When SrCaPd2Al4Si2 (C2) is calculated with PET-OMAD-S (machine-learned potential), the formation energy from the elements is -0.57 eV per atom. We ran BEEF-vdW on W2VSnS8 (Imm2) (remark: doubtful: it includes the strain energy of another functional's geometry) and found that its formation energy from the elements is -0.57 eV per atom. When SnMnAgTlI₆ (R3) is calculated with DFT (LDA), the formation energy from the elements is -0.59 eV per atom. We ran rev-vdW-DF2 on SnMo2S4Te2 (P3m1) and found that its formation energy from the elements is -0.42 eV per atom. When FeRe₇ (Fm-3m) is calculated with MS-PBEl (remark: doubtful: it includes the strain energy of another functional's geometry), the formation energy from the elements is 0.08 eV per atom. We ran MS-PBEl on FeNiSb (P-62m) (remark: not the ground state) and found that its formation energy from the elements is 0.06 eV per atom. We ran DFT (r2SCAN) on AlBiCl₆ (R-3) and found that its formation energy from the elements is -1.38 eV per atom. When GaSb₄P₂As₃ (R3m) is calculated with DFT (PBEsol), the formation energy from the elements is 0.15 eV per atom. We ran PET-OMat-S (machine-learned potential) on SbAsTe₃ (P2₁/m) and found that its formation energy from the elements is -0.04 eV per atom. When Ge₂S₃ (R-3) is calculated with hybrid DFT (HSE06) (remark: doubtful: it includes the strain energy of another functional's geometry), the formation energy from the elements is -0.07 eV per atom. We ran DFT (PBEsol) on Ni₂UP₂ (P4/nmm) and found that its formation energy from the elements is -0.80 eV per atom. When Co₉B₂Ge₄ (I-42m) is calculated with BEEF-vdW (remark: doubtful: it includes the strain energy of another functional's geometry), the formation energy from the elements is -0.18 eV per atom. We ran hybrid DFT (HSE06) on TiIrRhAl (I-4m2) and found that its formation energy from the elements is -1.24 eV per atom. We ran DFT (PBEsol) on ZnSc₂YN (P4/mmm) and found that its formation energy from the elements is -0.98 eV per atom. When Hg₂Ca₃AsP₃ (Cm) is calculated with WC (remark: doubtful: it includes the strain energy of another functional's geometry), the formation energy from the elements is -0.73 eV per atom. We ran DFT (PBEsol) on TaSiP (P4/nmm) and found that its formation energy from the elements is -0.71 eV per atom. We ran mBEEF on Pb₂Pd₂Nd (I4/mmm) (remark: not the ground state; doubtful) and found that its formation energy from the elements is -0.60 eV per atom. When ReRb₂Cl₆ (Fm-3m) is calculated with DFT (LDA) (remark: doubtful: it includes the strain energy of another functional's geometry), the formation energy from the elements is -1.48 eV per atom. We ran WC on GaWP (C2) (remark: doubtful: it includes the strain energy of another functional's geometry) and found that its formation energy from the elements is -0.10 eV per atom. When ZnAu2Ga (P63/mmc) is calculated with DFT (PBEsol), the formation energy from the elements is -0.16 eV per atom. When Al₄Ni₇Y (Pm) is calculated with hybrid DFT (HSE06), the formation energy from the elements is -0.50 eV per atom. We ran hybrid DFT (HSE06) on Hf4Ta4MnRu7 (P-43m) (remark: doubtful: it includes the strain energy of another functional's geometry) and found that its formation energy from the elements is -0.60 eV per atom. We ran DFT (PBEsol) on Pb₂Na₂KCl₈ (P-1) and found that its formation energy from the elements is -1.37 eV per atom. When Ba2IrPtO6 (Fm-3m) is calculated with DFT (PBEsol), the formation energy from the elements is -1.48 eV per atom.